Simulation summary

Calculations on the H interstitial neighboring a substitutional Au dopant in Si (charge 0, spin 1, about Cs symmetry, nucleus: Si with 4 Si at 2.36 to 2.37 Å, 6.01 Å from the atom with the most spin, mean of 2 alike) with DFT-HSE06 (remark: the ground state is unsure; the isotropic part lacks core polarization) yield an eigenvalue of A(²⁹Si) closest to zero of -8.27 MHz, a ²⁹Si principal hyperfine coupling constant (intermediate in magnitude) of -8.54 MHz and a ²⁹Si principal hyperfine coupling constant of largest magnitude of -15.1 MHz.

Calculations on a vacancy on the C sublattice neighboring a Si-on-C antisite defect in 4H-CSi (4H polytype, charge +1, spin 1/2, on the quasi-cubic site of C and the quasi-cubic site of C, about C1 symmetry, nucleus: Si with 3 C at 1.84 to 1.88 Å, with the most spin) with DFT-HSE06 (remark: the isotropic part lacks core polarization) yield an eigenvalue of A(²⁹Si) closest to zero of -96.7 MHz, a ²⁹Si principal hyperfine coupling constant (intermediate in magnitude) of -98.7 MHz and a ²⁹Si principal hyperfine coupling constant of largest magnitude of -171 MHz.